Computed values

At the MACE-MPA-0+D3(BJ) (machine-learned potential) level, a (100)-oriented ZrHfSe4 surface in I-4m2 (7.9 Å film) shows a γ_surf of 0.49 J/m^2.

At the HSE06@PBE level, a (10-10)-oriented wurtzite BP surface in P63mc (5.5 Å film) shows a theoretical E_g of 1.71 eV. In experiments on bulk BP (zincblende, F-43m), the band gap is 2.1 eV (300 K).

According to DFT-PBEsol, a 2D sheet of Ga3TeSeS (remark: doubtful: it includes the strain energy of another functional's geometry) has a mixing energy relative to isostructural Ga3TeSe2 and Ga3TeS2 sheets of 0.562 meV/atom.

According to r²SCAN+D4, KAg in P4/mmm (remark: doubtful: the cell and its end members may not have kept one structure) has a ΔE_mix vs. Fm-3m K and Fm-3m Ag of 194.5 meV/atom.

According to WC, a (110)-oriented CrMo2 surface in I4/mmm (8.7 Å film) (remark: doubtful) has a mean density of states in a window of roughly ±0.2 eV centred on E_F of 1.044 states/eV per atom.

According to DFT-PBEsol, a (11-20)-oriented Al5P3N2 surface in R3m (5.4 Å film) (remark: doubtful: it includes the strain energy of another functional's geometry) has a γ_surf of 0.94 J/m^2.

According to DFT (r2SCAN), a (001)-oriented B1 NaH surface (7.2 Å film) has a theoretical lowest direct band-gap energy E_dir of 4.807 eV.

At the hybrid DFT (HSE06) level, the (001) surface plane of stishovite (SiO2) (12.1 Å film) shows an electron affinity χ of 3.36 eV. As measured, SiO2 (amorphous) has an electron affinity of 0.9 eV (298 K).

According to MACE-MPA-0 (machine-learned potential), the neutral Mg(Li) defect in Hg2Mg3Li3 in P-6m2 (24-atom cell, from the pure elements) has a defect formation energy of 0.18 eV.

At the PET-OMat-S (machine-learned potential) level, the neutral Al(Se) defect in a sheet of Al2SeS (36-atom cell, from the pure elements) shows a defect formation energy of 3.76 eV.

According to WC, a (100)-oriented Pb2SnSe2Te surface in Immm (8.7 Å film) has an ionisation energy of 4.12 eV.

According to DFT (r2SCAN), a (100)-oriented In2Sc2YN5 surface in C2/m (14.0 Å film) has a γ_surf of 2.40 J/m^2.

At the optB88-vdW level, a sheet of Hf2ZrS2Se4 in Cm (1 layer) shows a hole effective mass (harmonic mean over directions) of 0.207 m_e.

At the RPBE level, the Nb(V) defect in a sheet of VSe2 (under +1.5% of biaxial strain in its plane, 25% Nb) (remark: not the ground state) shows a mean density of states in a window of roughly ±0.4 eV centred on E_F of 0.550 states/eV per atom and an electron spin polarization in an energy window around E_F of 7.55 %.

At the DFT-PBEsol level, a (11-20)-oriented Al2InSb3 surface in P3m1 (4.4 Å film) shows a theoretical E_g of 1.31 eV.

According to DFT-PBE, a (11-20)-oriented InAgAu3 surface in P3m1 (4.6 Å film) has an electron work function of 4.69 eV.

At the DFT-PBE level, the (100) surface of Ca2As in I4/mmm (4.6 Å film) shows an ionisation energy of 2.52 eV.

According to DFT-PBEsol, the In(Ca) defect in CdCaLi4Ge2 in R-3m (1 in 4) has a mean density of states in a window of roughly ±0.4 eV centred on E_F of 0.247 states/eV per atom.

At the PET-OMat-S+D3(BJ) (machine-learned potential) level, In2TeSe in R3m shows a VRH shear modulus G of 12.84 GPa, an E_Hill of 33.15 GPa, a c11 of 55.46 GPa, a c12 of 19.85 GPa, a c13 of 14.37 GPa and a c33 of 36.19 GPa.

According to DFT-PBEsol, a (110) surface slab of Na2Se (about 10 Å thick, with Li for the outermost Na) has a theoretical E_g of 2.23 eV.

According to DFT-PBEsol, the neutral V(O) defect (4-fold site) in Hf3GeO8 in P-43m (24-atom cell, from the pure elements) (remark: doubtful: it includes the strain energy of another functional's geometry) has a defect formation energy of 4.33 eV.

At the SevenNet-0 (machine-learned potential) level, the N(S) defect (site 3 of 5) in HgCd4S5 in Cm (1 in 15) shows a substitution energy E_sub of 3.26 eV.

According to DFT (r2SCAN), Mo substituting for Nb in Tl3NbSe4 in I-43m (1 in 4) has a theoretical max. energy gap near E_F of 1.639 eV and a theoretical ε(lowest unoccupied) − ε(highest occupied) of 0.000 eV.

At the DFT (LDA) level, a (11-20)-oriented hexagonal NiS surface (5.1 Å film) shows an electron work function of 5.36 eV.